Q: What does r²SCAN+rVV10 give for a (11-23)-oriented surface of AuHg2 intermetallic [P63/mmc, #194] (remark: perhaps lowered by a distortion)?
A: The surface energy γ is 0.45 J m-2.

Task: estimate the r2SCAN result for a (120)-oriented surface of ClNbO2 [P4/n, #85].
Answer: surface energy γ 0.31 J m-2

Task: estimate the r²SCAN+rVV10 result for a (100)-oriented surface of CLa3Sb [Pm-3m, #221].
Answer: surface energy γ 0.76 J m-2

Task: estimate the r2SCAN result for a (111)-oriented surface of mercury molybdenum oxide HgMoO4 [C2/c, #15].
Answer: surface energy γ 0.31 J m-2

Task: estimate the r²SCAN+rVV10 result for a (101)-oriented surface of BGa3O6 [Pnma, #62].
Answer: surface energy γ 1.41 J m-2

Q: What does r2SCAN give for the (001) surface of PbZrO3 [Pbam]?
A: The surface energy γ is 0.81 J m-2.

Task: estimate the r²SCAN+rVV10 result for a (211)-oriented surface of cesium thallium silver chloride Cs2TlAgCl6 [Fm-3m, #225].
Answer: surface energy γ 0.38 J m-2

Task: estimate the r2SCAN result for a (310)-oriented surface of Ge2O6Ti [Pbcn, #60].
Answer: surface energy γ 1.25 J m-2